Simulation summary

Calculations on B in an interstitial position (B_i) in RuSi in Pm-3m (most favorable position, B surrounded by 2 Si and 4 Ru atoms, supplied by B2H6 decomposition with H2 evolution) with RPBE on rescaled r²SCAN geometries (remark: not checked against measurements) yield a solution energy E_sol excluding zero-point energy of 2.63 eV and a solution energy including r2SCAN zero-point energy of 2.33 eV.
Calculations on the reaction CHCHCCCH* → CHCHC* + CHC* on Ni/Si-terminated NiSi(111) with harmonic transition-state theory on rev-vdW-DF2 (remark: this method missed its lab check on barriers; no saddle was found on the path) yield a log10 kf(200 °C) in s⁻¹ of -4.8, a log10 kf(300 °C) in s⁻¹ of -1.4, a log10 kf(400 °C) in s⁻¹ of 0.9 and a lg(k_rev/s⁻¹) at 300 °C, site-normalised, unit coverages of 2.6.
Calculations on PdBi in P63/mmc (Fuchs–Sondheimer p = 0, no grain-boundary scattering, averaged over orientations) with r²SCAN + a Boltzmann size-effect model (remark: not checked against measurements; its bulk resistivity comes from a calculation that missed its lab check) yield a thin-film resistivity at 295 K and 5 nm thickness of 21.4 μΩ·cm, a thin-film resistivity at 295 K and 10 nm thickness of 16.4 μΩ·cm, a thin-film resistivity at 295 K and 20 nm thickness of 13.7 μΩ·cm and a thin-film resistivity at 295 K and 50 nm thickness of 12.2 μΩ·cm.
Calculations on the reaction [C4H9S]* + MoCl5 → Cl* + [C4H9S]MoCl4 at a full inhibitor layer of butanethiol (bound by BuSH + OH* → C4H9S* + H2O; 5.6 per nm²), less one molecule per cell, on Cu native-oxide surrogate, Cu2O(100) with 5.6 bridging OH per square nanometer (in-plane cell area 1.43 nm²) with rev-vdW-DF2//r²SCAN+rVV10 (remark: not checked against measurements; from a constrained structure, not a true saddle; the products lie above the transition state) yield an apparent barrier (transition state vs. separated reactants) of 0.38 eV.
Calculations on an In atom (bonded to 5 O; 3.81 Å from the defect) at an O vacancy holding one H (charge +1; as H on metal; the missing O was bonded to 2 In, 1 Ga and 1 Zn; nearest metals Ga at 1.8 Å, In at 2.2 Å, In at 2.3 Å, Zn at 2.4 Å and In at 3.6 Å) in a-InGaZnO4 model prepared by cooling at 270 K/ps with HSE06 on r²SCAN geometries (remark: such values missed their lab check, which had only other elements; a learned potential made the glass; the sign means little, as η is near 1) yield a nuclear quadrupole interaction constant C_Q(¹¹⁵In) of 256 MHz.
Calculations on an O atom (bonded to 2 Ga and 1 Zn; 2.52 Å from the defect) at interstitial H (charge -1; as H on metal; nearest metals Ga at 1.7 Å, Zn at 1.7 Å, Ga at 2.5 Å, Zn at 2.7 Å and Ga at 3.0 Å) in amorphous phase of In-Ga-Zn-O with 1:2:1 cation stoichiometry with HSE06 on r²SCAN geometries (remark: such values missed their lab check; a learned potential made the glass; usually not the lowest form at this charge; includes a lasting rearrangement of the glass) yield a ¹⁷O quadrupolar coupling constant C_Q of 4.82 MHz.
Calculations on a Hf atom (bonded to 7 O at 2.01 to 2.30 Å; 5.2 Å into the amorphous HfO2 from the electrode's outer plane) in a stack of Ru(0001)/a-HfO2/Ru(0001) with DFT (r2SCAN) (remark: one small model of the interface; the stack has a lower, rebuilt form) yield a ground-state Bader charge of Hf of 2.64 e and a screening charge (electrons gained) on the core-hole atom in bands within roughly 1 eV of EF of 0.24.
With ωB97M-V//ωB97X-D3(BJ), we obtain for gaseous ZrCl(OH)2 (name: chlorodihydroxozirconium) a ΔE_relax (cation, neutral geometry → cation geometry) of -0.23 eV and an anion energy change on optimisation from the neutral molecule's geometry of -0.09 eV.